Computed values

Calculations on Mg-Hf co-doped wurtzite Al0.75Sc0.25N with 2.08% Mg and 2.08% Hf on the cation sites (no applied stress, one quasirandom Al34Sc12HfMgN48 supercell, single-domain homogeneous reversal by way of the h-BN-type structure) with HSE06 on r²SCAN+rVV10 geometries (remark: not checked against measurements) yield a switching barrier E_b of 105.0 meV per formula unit.
With ωB97M(2) with measured sublimation enthalpies, we obtain for the reaction WO2Cl2(g) + 1/2 CH3CH2OH(g) → W(s) + CO2(g) + 2 HCl(g) + 1/2 H2O(g) (remark: the same calculation in ωB97M-V missed its lab check) a change in enthalpy on reaction, ΔH, at 298 K of 1.70 eV.